{"formula": "NbTa", "sg": "Cmmm", "case": "(010) slab, 7.0 Å film", "xc": "PET-OMAD-S (machine-learned potential)", "E_surf [J/m^2]": 2.3}
{"formula": "PtAs", "sg": "P63/mmc", "case": "(11-20) surface, 5.8 Å film", "xc": "r²SCAN+rVV10", "remark": "doubtful: it includes the strain energy of another functional's geometry", "E_surf [J/m^2]": 1.0}
{"formula": "NbScO₄", "sg": "I4₁/a", "case": "(001) slab, 5.3 Å film", "xc": "DFT-PBE", "E_surf [J/m^2]": 0.6}
{"formula": "Hf₂CN", "sg": "Pmmn", "case": "(010) slab, 4.5 Å film", "xc": "DFT (LDA)", "remark": "doubtful: it includes the strain energy of another functional's geometry", "E_surf [J/m^2]": 2.3}
{"formula": "D022 Al₃Ta", "case": "(100) slab, 7.7 Å film", "xc": "EAM (force field)", "E_surf [J/m^2]": 1.0}
{"formula": "Ru₂P", "sg": "Fm3̄m", "case": "(111) slab, 12.7 Å film", "xc": "vdW-DF", "remark": "doubtful: it includes the strain energy of another functional's geometry", "E_surf [J/m^2]": 1.6}
{"formula": "phi-AgIn2", "sg": "I4/mcm", "case": "(101) surface, 6.7 Å film", "xc": "WC", "remark": "doubtful: it includes the strain energy of another functional's geometry", "E_surf [J/m^2]": 0.7}
{"formula": "InAlO3", "sg": "R3m", "case": "(11-20) surface, 4.9 Å film", "xc": "DFT-PBEsol", "E_surf [J/m^2]": 1.5}
{"formula": "Te8Se", "sg": "C2", "case": "(100) surface, 3.7 Å film", "xc": "DFT-PBE", "remark": "doubtful: it includes the strain energy of another functional's geometry", "E_surf [J/m^2]": 0.1}
{"formula": "AlInN₂", "sg": "P3m1", "case": "(112̄0) slab, 9.8 Å film", "xc": "PBEsol+D3", "remark": "doubtful: it includes the strain energy of another functional's geometry", "E_surf [J/m^2]": 1.8}
{"formula": "NbTaN₂", "sg": "P6̄m2", "case": "(112̄0) slab, 5.9 Å film", "xc": "r²SCAN+SOC", "remark": "doubtful: it includes the strain energy of another functional's geometry", "E_surf [J/m^2]": 2.8}
{"formula": "AlAs", "sg": "Pa-3", "case": "(001) surface, 13.9 Å film", "xc": "MACE-MPA-0+D3(BJ) (machine-learned potential)", "E_surf [J/m^2]": 0.7}
{"formula": "Mg3ZnS4", "sg": "P4/mmm", "case": "(110) surface, 12.7 Å film", "xc": "RPBE", "remark": "doubtful: it includes the strain energy of another functional's geometry", "E_surf [J/m^2]": 0.3}
{"formula": "MoP2", "sg": "Cmc21", "case": "(010) surface, 5.6 Å film", "xc": "DFT-r2SCAN", "remark": "doubtful: it includes the strain energy of another functional's geometry", "E_surf [J/m^2]": 1.3}
{"formula": "CSi₃", "sg": "P3m1", "case": "(112̄0) slab, 6.7 Å film", "xc": "DFT-PBE", "remark": "doubtful: it includes the strain energy of another functional's geometry", "E_surf [J/m^2]": 0.7}
{"formula": "SnGeO₄", "sg": "Cmmm", "case": "(010) slab, 9.8 Å film", "xc": "DFT-r2SCAN", "remark": "doubtful: it includes the strain energy of another functional's geometry", "E_surf [J/m^2]": 1.4}
{"formula": "VLiCs₂S₄", "sg": "Fddd", "case": "(100) slab, 7.3 Å film", "xc": "DFT-PBEsol", "E_surf [J/m^2]": 0.8}
{"formula": "argutite (GeO₂)", "case": "(100) slab, 6.6 Å film", "xc": "revPBE+D3(BJ)", "remark": "doubtful: it includes the strain energy of another functional's geometry", "E_surf [J/m^2]": 1.3}
{"formula": "ZrSrO₂", "sg": "R3m", "case": "(112̄0) slab, 5.4 Å film", "xc": "DFT-PBE", "remark": "doubtful: it includes the strain energy of another functional's geometry", "E_surf [J/m^2]": 0.6}
{"formula": "hexagonal Laves phase Os₂Y", "case": "(101̄0) slab, 4.5 Å film", "xc": "DFT-r2SCAN", "E_surf [J/m^2]": 2.2}
{"formula": "pyrite-type PdSb₂", "case": "(001) slab, 13.1 Å film", "xc": "SevenNet-0 (machine-learned potential)", "E_surf [J/m^2]": 0.3}
{"formula": "PdAg3", "sg": "P-6m2", "case": "(11-20) surface, 4.2 Å film", "xc": "DFT-r2SCAN", "E_surf [J/m^2]": 1.2}
{"formula": "Al3PAs2", "sg": "Imm2", "case": "(010) surface, 6.0 Å film", "xc": "LAK", "remark": "doubtful: it includes the strain energy of another functional's geometry", "E_surf [J/m^2]": 1.0}
{"formula": "FeSi-type CoSi", "case": "(001) slab, 6.6 Å film", "xc": "MACE-MPA-0 (machine-learned potential)", "E_surf [J/m^2]": 2.0}
{"formula": "TiZrSi₄", "sg": "Amm2", "case": "(010) slab, 3.6 Å film", "xc": "DFT-PBE", "E_surf [J/m^2]": 1.9}
{"formula": "NbZrN₂", "sg": "P6̄m2", "case": "(112̄0) slab, 9.1 Å film", "xc": "DFT-PBEsol", "E_surf [J/m^2]": 2.7}
{"formula": "gamma-TeO₂", "case": "(010) slab, 5.1 Å film", "xc": "DFT-PBE", "E_surf [J/m^2]": 0.3}
{"formula": "GeSiO₄", "sg": "C2/m", "case": "(100) slab, 8.7 Å film", "xc": "PBEsol+D3(BJ)", "remark": "doubtful: it includes the strain energy of another functional's geometry", "E_surf [J/m^2]": 2.2}
{"formula": "β-Ge₃N₄", "case": "(0001) slab, 4.6 Å film", "xc": "DFT-r2SCAN", "E_surf [J/m^2]": 2.4}
{"formula": "AlCuTa₂", "sg": "Pmmm", "case": "(110) slab, 4.6 Å film", "xc": "DFT-PBE", "E_surf [J/m^2]": 2.0}
{"formula": "Co₅Ru", "sg": "C2/m", "case": "(100) slab, 6.1 Å film", "xc": "DFT-PBEsol", "E_surf [J/m^2]": 2.7}
{"formula": "GaInNSb", "sg": "R3m", "case": "(112̄0) slab, 5.8 Å film", "xc": "DFT-r2SCAN", "E_surf [J/m^2]": 0.5}